Calculated properties

amorphous SiO2 slab bearing 4.1 OH per square nanometer of surface, band of the symmetric N-C stretch of CH3 bonded to N (one mode per cell) at the reacting site after the step O-H* + O-Hf(C5H5)(NMe2)2* → (O)2Hf(C5H5)(NMe2)* + HNMe2 (earlier: HfCp(NMe2)3 binds at O-H and loses NMe2 as HNMe2), simulation cell of 1.5 nm² by PBEsol (remark: such values missed their lab check in r2SCAN+rVV10; one small patch, and a learned potential made the glass; the product may have lower forms) -> harmonic wavenumber 923 cm-1
Si(001)-(2×1) slab with the remaining surface sites passivated by hydrogen, band of the umbrella of GeH3 bonded to Ge (mixed with the umbrella of GeH3 bonded to Si; one mode per cell) at the reacting site after the step Ge2H6(g) → GeH3* + GeH3* (at the two atoms of one dimer (bare Si and bare Ge)), simulation cell of 2.4 nm² by rev-vdW-DF2 (remark: the product may have lower forms) -> harmonic wavenumber 735 cm-1